r2SCAN+rVV10 predicts that (001)-oriented polar orthorhombic Hf₀.₅Zr₀.₅O₂ (space group Pca2_1) between short-circuited nitrogen-terminated TiN(111) electrodes (8 cation planes thick, ordered alloy, rock-salt TiN strained to fit the film, abrupt single-domain model, polarization counted from cubic fluorite, with 1/2 O added and 1/2 H added for each outermost cation at its top interface, polarized toward the top interface) (remark: not checked against measurements; an electrode reconstructed) has a fraction of the bulk out-of-plane polarization retained at the center of the film of 104 %. r2SCAN+rVV10 gives (001)-oriented polar orthorhombic ZrO₂ (space group Pca2_1) between short-circuited titanium-terminated TiN(111) electrodes (8 cation planes thick, rock-salt TiN strained to fit the film, abrupt single-domain model, polarization counted from cubic fluorite, with 1/2 O added and 1/2 H added for each outermost cation at its top interface, polarized toward the top interface) (remark: not checked against measurements) a fraction of the bulk out-of-plane polarization retained at the center of the film of 94 %. r2SCAN+rVV10 predicts that a Pca2_1 Hf₀.₅Zr₀.₅O₂(111) ferroelectric capacitor with Pt(111) electrodes under short-circuit boundary conditions (6 cation planes thick, ordered alloy, fcc Pt strained to fit the film, abrupt single-domain model, polarization counted from cubic fluorite, with 1/2 O added for each outermost cation at its top interface, polarized toward the top interface) (remark: not checked against measurements; an electrode reconstructed; the film became distorted at an interface) has a fraction of the bulk out-of-plane polarization retained at the center of the film of 141 %. r2SCAN+rVV10 predicts that a Pca2_1 Hf₀.₅Zr₀.₅O₂(001) ferroelectric capacitor with Ni(001) electrodes under short-circuit boundary conditions (4 cation layers, ordered cation arrangement, fcc nickel pseudomorphic to the film, single ferroelectric domain, abrupt junctions, P relative to centrosymmetric cubic fluorite) (remark: not checked against measurements; rough, as the film has no bulk-like middle) has a fraction of the bulk out-of-plane polarization retained at the center of the film of 119 %. r2SCAN+rVV10 gives a shorted capacitor of wurtzite AlN (0001) between Ru(0001) electrodes (8 cation planes thick, hcp Ru strained to fit the film, abrupt single-domain model, with 1/3 H added for each outermost cation at its top interface, polarized toward the top interface) (remark: not checked against measurements) a fraction of the bulk out-of-plane polarization retained at the center of the film of 100 %. r2SCAN+rVV10 predicts that a shorted metal-ferroelectric-metal structure of Pca2_1 HfO₂(111) with Ru(0001) as top and bottom electrodes (6 cation planes thick, hcp Ru strained to fit the film, abrupt single-domain model, polarization counted from cubic fluorite, with 1/2 O removed and 1/2 N added for each outermost cation at its top interface, polarized away from the top interface) (remark: not checked against measurements) has a fraction of the bulk out-of-plane polarization retained at the center of the film of 108 %. r2SCAN+rVV10 predicts that (0001)-oriented wurtzite Al₀.₇₅Y₀.₂₅N between short-circuited hafnium-terminated HfN(111) electrodes (8 cation layers, ordered alloy whose minority cations form zigzag chains, rocksalt HfN pseudomorphic to the film, single ferroelectric domain, abrupt junctions) (remark: not checked against measurements) has a fraction of the bulk out-of-plane polarization retained at the center of the film of 101 %. r2SCAN+rVV10 gives (0001)-oriented wurtzite Ga₀.₆₇Sc₀.₃₃N between short-circuited hafnium-terminated HfN(111) electrodes (8 cation monolayers, zigzag-chain minority-cation order, rs-HfN epitaxially strained to the film, single-domain state) (remark: not checked against measurements; an interface reacted) a fraction of the bulk out-of-plane polarization retained at the center of the film of 101 %. r2SCAN+rVV10 gives a shorted capacitor of polar (Pca21) HfO2 (001) between Mo(110) electrodes (8 cation planes thick, bcc Mo strained to fit the film, abrupt single-domain model, polarization counted from cubic fluorite, with 1/2 O added and 1/2 H added for each outermost cation at its top interface, polarized away from the top interface) (remark: not checked against measurements) a fraction of the bulk out-of-plane polarization retained at the center of the film of 104 %. r2SCAN+rVV10 gives (001)-oriented polar orthorhombic Hf₀.₅Zr₀.₅O₂ (space group Pca2_1) between short-circuited tantalum-terminated TaN(111) electrodes (ordered alloy slab spanning 8 cation planes, NaCl-structure TaN constrained to the film's in-plane lattice, one domain, abrupt interfaces, 1/2 extra oxygen per outermost cation at the top interface, P referenced to cubic fluorite and pointing away from that interface) (remark: not checked against measurements; an electrode reconstructed) a fraction of the bulk out-of-plane polarization retained at the center of the film of 117 %.